alpha-GeSe [Pnma], Ge-site As (As_Ge) / DD-RSH-CAM / As–Se nearest-neighbour bond length for charge +1 2.41 Å / As displacement from the ideal lattice site, charge state +1 0.29 Å / As–Se nearest-neighbour bond length for charge -1 2.44 Å / As displacement from the ideal lattice site, charge state -1 0.85 Å